Simulation summary

Compound & Symmetry & Functional & Result \\
\hline
Bi2PtFeHf2 & No. 122 & DFT (r2SCAN) & m_h* (ab plane) 1.3 m₀; hole effective mass along the c axis 5.7 m₀ \\
C5H11O6P & No. 2 & r2SCAN+rVV10 & hole effective mass m_h* at 9° to the [1−11] axis 3.1 m₀; hole effective mass m_h* at 29° to the [110] axis 3.3 m₀; hole effective mass m_h* at 23° to the [1−1−1] axis 8.7 m₀ \\
FrCuCl2 & Cmcm & r2SCAN+rVV10 & effective hole mass parallel to a 1.9 m₀; b-axis hole effective mass 12 m₀; hole effective mass along the c axis 38 m₀ \\
HfMn2Te4 & No. 12 & r2SCAN+rVV10 & effective hole mass parallel to a 0.28 m₀; b-axis hole effective mass 0.36 m₀; hole effective mass perpendicular to the ab plane 2.5 m₀ \\
CaP3 & No. 12 & DFT (r2SCAN) & b-axis hole effective mass 0.22 m₀; hole effective mass at 11° from the c* axis 0.90 m₀; effective mass of holes at 11° to the a-axis 5.3 m₀ \\
TlSbO2 & No. 15 & r2SCAN+rVV10 & hole effective mass at 2° from the c* axis 0.77 m₀; b-axis hole effective mass 0.81 m₀; effective mass of holes at 2° to the a-axis 4.4 m₀ \\
HfMnCa2O6 & No. 14 & r2SCAN+U & effective hole mass m_h along the reciprocal axis a* 5.8 m₀; hole effective mass along the c axis 7.1 m₀; b-axis hole effective mass 7.4 m₀ \\
PbYInCl6 & P-31c & r2SCAN+rVV10 & m_h* (ab plane) 1.7 m₀; hole effective mass along the c axis 48 m₀ \\
K2PO2N & No. 63 & DFT (r2SCAN) & hole effective mass along the c axis 0.36 m₀; b-axis hole effective mass 8.3 m₀; effective hole mass parallel to a 36 m₀ \\
WCs2OCl5 & No. 107 & r2SCAN+U+rVV10 & m_h* (ab plane) 10 m₀; hole effective mass along the c axis 11 m₀ \\
Cs3Tb2TmS6 & C2/m & r2SCAN+rVV10 & b-axis hole effective mass 0.69 m₀; effective hole mass parallel to a 0.70 m₀; hole effective mass perpendicular to the ab plane 4.9 m₀ \\
Na3Sc3RhO8 & R-3m & DFT (r2SCAN) & m_h* (ab plane) 3.2 m₀; hole effective mass along the c axis 12 m₀ \\